Computed values

## Sn_Ni at the Σ3 (111)[1-10] STGB in CsCl-type NiAl, substituting for Ni 1.2 Å from the boundary plane, one solute atom per 0.57 nm²
DFT (r2SCAN) results
remark: not checked against measurements
segregation energy E_seg (zero: solute substituting in bulk NiAl, negative: bound): -1.37 eV

## Co-for-Al substitution at the CSL interface of NiAl(110) and WC-type TaN(0001) (Ta-terminated), one solute atom per 1.51 nm², matched at 13:20 surface cells, rotated by 16.1°, TaN strained by 1.5% and -0.6%
DFT-PBEsol results
remark: not checked against measurements; an idealized interface, with no sites tried inside the TaN
solute binding energy at the most stable site relative to a substitutional site in bulk NiAl, negative if bound: -1.03 eV

## substitutional Ru_Al at the coincidence boundary between NiAl (110) and N-terminated wz-AlN (000-1), one solute atom per 0.93 nm², matched at 8:11 surface cells, rotated by 12.4°, AlN strained by 3.7% and -2.7%
DFT-PBEsol results
remark: not checked against measurements; an idealized interface, with no sites tried inside the AlN
solute binding energy at the most stable site relative to a substitutional site in bulk NiAl, negative if bound: -0.68 eV

## Mn substituting for Ni at the coincidence interface of NiAl(110) with bcc Ta(110), one solute atom per 0.70 nm², matched at 2:3 surface cells, rotated by 0°, Ta strained by 0.1% and 0.1%
DFT (r2SCAN) results
remark: not checked against measurements; an idealized interface, with no sites tried inside the Ta
solute binding energy at the most stable site relative to a substitutional site in bulk NiAl, negative if bound: -0.45 eV